{"formula": "hydroxylated monoclinic HfO2 (001) surface with 7.6 bridging OH/nm², after uptake of 3.8 HF/nm²", "case": "lateral cell area of 1.05 nm²", "xc": "r2SCAN+rVV10", "remark": "from a provisional projection", "H-O ICOHP (avg.), added H attached to 1 O [eV]": -9.21, "mean BO(H–O) by ICOBI, added H bonded to 1 O": 0.78}
{"formula": "H-adsorbed bixbyite-phase In2O3(111) (surface density 2.3 H nm⁻², no preadsorbed species)", "case": "lateral cell area of 1.78 nm²", "xc": "r2SCAN+rVV10", "remark": "electrons probably enter the slab's conduction band, so it's sensitive to the cell and method; from a provisional projection", "H-O ICOHP (avg.), added H attached to 1 O [eV]": -9.27, "mean BO(H–O) by ICOBI, added H bonded to 1 O": 0.82}
{"formula": "rearranged amorphous SiO2 with free OH groups after adsorption of 0.7 HCl/nm²", "case": "lateral cell area of 1.45 nm²", "xc": "r2SCAN+rVV10", "remark": "a rebuilt layer, which a real surface needn't reach; from a provisional projection; one patch of a glass that a learned potential made", "H-O ICOHP (avg.), added H attached to 1 O [eV]": -9.30, "mean BO(H–O) by ICOBI, added H bonded to 1 O": 0.78}
{"formula": "surface-hydroxylated hexagonal La2O3(0001) with a rearranged, OH-bearing structure, after adsorption of 5.0 × 10¹⁴ HCl molecules/cm²", "case": "lateral cell area of 1.20 nm²", "xc": "r2SCAN+rVV10", "remark": "a rebuilt layer, which a real surface needn't reach; from a provisional projection", "H-O ICOHP (avg.), added H attached to 1 O [eV]": -9.53, "mean BO(H–O) by ICOBI, added H bonded to 1 O": 0.74}